Calculated properties

Formula	Symmetry	Method	Remark	E_mix (ref. Cd₃ZnSe₄ and Cd₃ZnTe₄, both P-43m) [meV per atom]
Cd₃ZnTe₂Se₂	Cmm2	HSE06	doubtful: it includes the strain energy of another functional's geometry	16.43